DFT results

[DFT (PBEsol)] O4 S1 Se1 Ti1 Zr1, 2D form (remark: doubtful): conduction band minimum below the vacuum level = 5.06 eV
[PW91] Hf3 S1 Se7 Ti1 (space group #8), 2D form, 2 layers: ionization energy = 5.59 eV